Computed values

VSrSi2O6 (C2/c) was studied in r2SCAN+U shifted to the HSE06 gap, where its long-wavelength refractive index equals 1.74, its ε_∞ equals 3.04, its index of refraction n for 589 nm light equals 1.76, its birefringence in the long-wavelength limit equals 0.030, its birefringence at 589 nm equals 0.032 and its Abbe value equals 53.
Within r2SCAN+rVV10 shifted to the HSE06 gap, Cs2Ac2US6 (C2/m) is found to have a long-wavelength refractive index of 1.97, an ε_∞ of 3.89, an index of refraction n for 589 nm light of 2.03, a birefringence in the long-wavelength limit of 0.112, a birefringence at 589 nm of 0.133 and an Abbe value of 22.
Within r2SCAN shifted to the HSE06 gap, MnNpO6H2 (P-1) is found to have a long-wavelength refractive index of 2.32, an ε_∞ of 5.40, an index of refraction n for 589 nm light of 2.58, a birefringence in the long-wavelength limit of 0.593, a birefringence at 589 nm of 0.936 and an E_onset (direct absorption, α = 1/μm) of 2.22 eV.
Y2VO5 (C2/c) was studied in r2SCAN+U shifted to the HSE06 gap, where its long-wavelength refractive index equals 1.93, its ε_∞ equals 3.72, its index of refraction n for 589 nm light equals 1.97, its birefringence in the long-wavelength limit equals 0.074, its birefringence at 589 nm equals 0.078 and its Abbe value equals 29.
Al6Sr4O12Te (I-43m) was studied in r2SCAN shifted to the HSE06 gap, where its long-wavelength refractive index equals 1.72, its ε_∞ equals 2.96, its index of refraction n for 589 nm light equals 1.76, its Abbe value equals 21, its E_onset (direct absorption, α = 1/μm) equals 3.79 eV and its computed E_onset − E_g equals 0.03 eV.
ZnBi2O4 (C2/m) was studied in r2SCAN shifted to the HSE06 gap, where its long-wavelength refractive index equals 2.27, its ε_∞ equals 5.16, its index of refraction n for 589 nm light equals 2.36, its birefringence in the long-wavelength limit equals 0.120, its birefringence at 589 nm equals 0.129 and its Abbe value equals 20.
AlGa7P8 (F-43m) was studied in r2SCAN shifted to the HSE06 gap, where its long-wavelength refractive index equals 2.95, its ε_∞ equals 8.71, its index of refraction n for 589 nm light equals 3.22, its E_onset (direct absorption, α = 1/μm) equals 2.76 eV, its computed E_onset − E_g equals 0.49 eV and its E_onset (direct absorption, α = 10/μm) equals 3.54 eV.
Within r2SCAN+rVV10 shifted to the HSE06 gap, C6H14N8O4S2 (C2/c) is found to have a long-wavelength refractive index of 1.75, an ε_∞ of 3.06, an index of refraction n for 589 nm light of 1.79, a birefringence in the long-wavelength limit of 0.368, a birefringence at 589 nm of 0.407 and an Abbe value of 27.
Within r2SCAN shifted to the HSE06 gap, ZrMg4N4 (P-1) is found to have a long-wavelength refractive index of 2.31, an ε_∞ of 5.34, an index of refraction n for 589 nm light of 2.43, a birefringence in the long-wavelength limit of 0.088, a birefringence at 589 nm of 0.092 and an E_onset (direct absorption, α = 1/μm) of 2.77 eV.
Gd2Si2O7 (P21/c) was studied in r2SCAN shifted to the HSE06 gap, where its long-wavelength refractive index equals 1.74, its ε_∞ equals 3.02, its index of refraction n for 589 nm light equals 1.76, its birefringence in the long-wavelength limit equals 0.052, its birefringence at 589 nm equals 0.054 and its Abbe value equals 64.
Experimentally, CdI2 (phase not stated) has a refractive index of 2.7 (at 600 nm), an electronic permittivity of 4.3 (along c, infrared reflectivity) and a size of the birefringence of 0.3 (single crystal, at 400 nm, approximate, uniaxial negative, near absorption threshold). Within r2SCAN+rVV10 shifted to the HSE06 gap, 6H-CdI2 (P3m1) is found to have a long-wavelength refractive index of 2.23, an ε_∞ of 4.99, an index of refraction n for 589 nm light of 2.34, a birefringence in the long-wavelength limit of 0.028, a birefringence at 589 nm of 0.029 and an Abbe value of 15.
Within r2SCAN+U shifted to the HSE06 gap, MnKCl3 (P4/mbm) is found to have a long-wavelength refractive index of 1.72, an ε_∞ of 2.97, an index of refraction n for 589 nm light of 1.75, a birefringence in the long-wavelength limit of 0.003, a birefringence at 589 nm of 0.003 and an Abbe value of 39.
GaPbCsF6 (P312) was studied in r2SCAN shifted to the HSE06 gap+SOC, where its long-wavelength refractive index equals 1.51, its ε_∞ equals 2.28, its index of refraction n for 589 nm light equals 1.53, its birefringence in the long-wavelength limit equals 0.033, its birefringence at 589 nm equals 0.034 and its Abbe value equals 42.
Within r2SCAN shifted to the HSE06 gap, BaTaO2N (P4mm) is found to have a long-wavelength refractive index of 2.27, an ε_∞ of 5.17, an index of refraction n for 589 nm light of 2.35, a birefringence in the long-wavelength limit of 0.243, a birefringence at 589 nm of 0.274 and an Abbe value of 23.
Within r2SCAN+U shifted to the HSE06 gap, GaMnRbF6 (P312) is found to have a long-wavelength refractive index of 1.40, an ε_∞ of 1.95, an index of refraction n for 589 nm light of 1.40, a birefringence in the long-wavelength limit of 0.010, a birefringence at 589 nm of 0.011 and an Abbe value of 89.
C2H3AgN6O2 (P21/c) was studied in r2SCAN+rVV10 shifted to the HSE06 gap, where its long-wavelength refractive index equals 1.89, its ε_∞ equals 3.56, its index of refraction n for 589 nm light equals 1.94, its birefringence in the long-wavelength limit equals 0.445, its birefringence at 589 nm equals 0.504 and its Abbe value equals 21.